| compound | symmetry | case | method | result |
|---|---|---|---|---|
| PbSiGe₂ | #156 | -0.75% [0001] uniaxial strain | DFT-r2SCAN | density of states within about 0.2 eV of the Fermi level 0.094 states/eV per atom; energy relative to the unstrained cell 0.530 meV/atom; uniaxial stress, positive in tension -0.870 GPa |
| TlLuTe₂ | #166 | - | DFT-PBEsol | volume 32.0 Å³ per atom |
| MgAl₂SiO₆ | #164 | (0001) plane strained biaxially by +1.5% | PBEsol+D3(BJ) | hole mass (harmonic mean over directions) 1.267 m_e; energy relative to the unstrained cell 5.454 meV/atom; mean in-plane stress, positive in tension 5.892 GPa |
| CuAuNiGa | #216 | - | SevenNet-l3i5 (machine-learned potential) | volume 13.9 Å³ per atom |